Calculations on cubic La2O3 [Ia-3] (600 K) with DFT-r2SCAN yield a 3rd-order/2nd-order force ratio in percent for thermal displacements with classical statistics of 21, a percent of heat-carrying phonon scattering due to four-phonon processes of 5 and an off-diagonal contribution to lattice thermal conductivity in percent of 22.
With r²SCAN + SOC, we obtain for hole carriers in cubic Ba2MgSeO6 [Fm-3m] a 600 K Seebeck coefficient when doped to 1e+18 carriers per cubic centimeter of 822 μV K⁻¹, a 600 K Seebeck coefficient when doped to 1e+19 carriers per cubic centimeter of 623 μV K⁻¹, a 600 K Seebeck coefficient when doped to 1e+20 carriers per cubic centimeter of 425 μV K⁻¹ and a 600 K Seebeck coefficient when doped to 1e+21 carriers per cubic centimeter of 228 μV K⁻¹.
Calculations on orthorhombic PtP2 [Pnnm] (300 K) with DFT-r2SCAN yield an a-axis lattice thermal conductivity of a single 100 nm grain of 20 W/mK, a b-axis lattice thermal conductivity of a single 100 nm grain of 22 W/mK and a c-axis lattice thermal conductivity of a single 100 nm grain of 31 W/mK.
Calculations on NaOsO3 [Pnma] (at 300 K) with DFT-r2SCAN yield a median mean free path Λ of thermal energy carriers of 27 nm, a median group velocity of heat-carrying phonons of 3.0 km/s and a median τ of heat-carrying phonons of 8.4 ps.
With DFT-r2SCAN, we obtain for orthorhombic Gd2OSe2 [Pnma] (600 K) a median mean free path Λ of thermal energy carriers of 11 nm, a median group velocity of heat-carrying phonons of 1.9 km/s and a median τ of heat-carrying phonons of 5.9 ps.
With r²SCAN + SOC, we obtain for n-type carriers in monoclinic V2O5 [Cc] a 900 K Seebeck coefficient when doped to 1e+18 carriers per cubic centimeter of -714 μV K⁻¹, a 900 K Seebeck coefficient when doped to 1e+19 carriers per cubic centimeter of -516 μV K⁻¹, a 900 K Seebeck coefficient when doped to 1e+20 carriers per cubic centimeter of -319 μV K⁻¹ and a 900 K Seebeck coefficient when doped to 1e+21 carriers per cubic centimeter of -135 μV K⁻¹.
With r²SCAN+U, we obtain for MnInGaF6 [P312] a √⟨u²⟩ per Cartesian component for Mn at 0 K of 0.052 angstrom, a √⟨u²⟩ per Cartesian component for In at 0 K of 0.057 angstrom, a √⟨u²⟩ per Cartesian component for Ga at 0 K of 0.046 angstrom and a √⟨u²⟩ per Cartesian component for F at 0 K of 0.072 angstrom.
Calculations on monoclinic AgInTeSe [Cc] with r²SCAN+rVV10 and r²SCAN yield a mean ε∞ of 9.18.
With DFT-r2SCAN, we obtain for DyMoO4Cl [C2/m] a high-frequency dielectric constant of 3.51, a phonon contribution to the static permittivity of 5.50, a refractive index (RI) of 1.87, a birefringence magnitude of 0.104, a sub-bandgap reflectance of 0.092 and an electronic polarizability of 13.1 Å³ per formula unit.
Calculations on orthorhombic V2SiO5 [Fddd] (300 K) with r²SCAN+U yield an a-axis lattice thermal conductivity of 17 W/mK, a κ_lat (b axis) of 16 W/mK and a LTC along the c-axis of 6.7 W/mK.
Calculations on n-type carriers in tetragonal KPb2Br5 [I4/mcm] with r²SCAN + SOC yield a 600 K Seebeck coefficient when doped to 1e+18 carriers per cubic centimeter of -606 μV K⁻¹, a 600 K Seebeck coefficient when doped to 1e+19 carriers per cubic centimeter of -409 μV K⁻¹, a 600 K Seebeck coefficient when doped to 1e+20 carriers per cubic centimeter of -217 μV K⁻¹ and a 600 K Seebeck coefficient when doped to 1e+21 carriers per cubic centimeter of -78 μV K⁻¹.
Calculations on tetragonal YTiPt6 [P4/mmm] with DFT-r2SCAN yield a resistivity ρ at 300 K of 17.0 μΩ cm.